Formula, Space group, System, Functional, Remark, ΔE_f [eV]
Mg9LaRh3, P-1, "neutral Rh-on-Mg antisite (next to 8 Mg and 2 Rh), 26-atom cell, from the pure elements", MS-B86bl, doubtful: it includes the strain energy of another functional's geometry, -0.8
Ta2NbW3C6, Cm, "neutral Ta vacancy (site 2 of 2), 24-atom cell, from the pure elements", PET-OMAD-S (machine-learned potential), -, 6.6
In3Ga3P2As4, P3m1, "neutral In vacancy (V_In) (next to 1 As and 3 P), pure-element reservoirs, 48-atom supercell", PET-OMat-S (machine-learned potential), -, 3.4
Ga8TeSe3S4, Pm, "neutral Se vacancy (site 1 of 3), 32-atom cell, from the pure elements", r²SCAN+D3(BJ), -, 3.3